MgLaScO₄ [I4mm, No. 107], under 8 GPa by HSE06 => calculated smallest direct gap 4.464 eV
LiMg₁₄SbO₁₆ [P4/mmm, No. 123] by PBE => calculated smallest direct gap 1.545 eV